First-principles data

| crystal | case | functional | remark | bond length d(Ti-H) [Å] | Ti-Ti bond length (min) [Å] | longest Ti-Ti bond distance [Å] | Ti–N bond length to the adsorbate [Å] |
|---|---|---|---|---|---|---|---|
| pristine Ti(0001) | surface Ti atom (bonded to H and 9 Ti, and to N of the adsorbate; 0.1 Å above the adsorbate-free surface's top heavy atom) beside the adsorbed product of the step N2H4 → NHNH2* + H* (N2H4 dissociates at a bond to H), adsorbed at an areal density of 0.84/nm² | r2SCAN+rVV10 | the product may have lower forms | 1.98 | 2.80 | 3.01 | 2.15 |